AuCu2Ag (space group Pmmm) by PET-MAD-S 1.6 (machine-learned potential) -> VRH shear modulus G 38.01 GPa, Young's modulus (Voigt–Reuss–Hill average) 103.2 GPa, ν (Hill average) 0.358, vL (polycrystal) 3.735 km/s, polycrystalline shear wave velocity 1.755 km/s, Debye temperature derived from elastic moduli 241.0 K
Zr3In2Al (space group P4/mmm) by PET-OMat-S (machine-learned potential) -> VRH shear modulus G 46.09 GPa, Young's modulus (Voigt–Reuss–Hill average) 118.9 GPa, C11 151.0 GPa, C12 56.68 GPa, C13 73.36 GPa, C33 140.7 GPa
TiTaWGa (space group F-43m) by HSE06 hybrid DFT -> VRH shear modulus G 71.15 GPa, Young's modulus (Voigt–Reuss–Hill average) 190.5 GPa, C11 246.3 GPa, C12 172.5 GPa, C44 110.2 GPa, ν (Hill average) 0.339
Ag5In (space group R32) by PET-MAD-S 1.6 (machine-learned potential) -> VRH shear modulus G 27.08 GPa, Young's modulus (Voigt–Reuss–Hill average) 72.82 GPa, C11 119.3 GPa, C12 69.33 GPa, C13 49.90 GPa, C33 126.3 GPa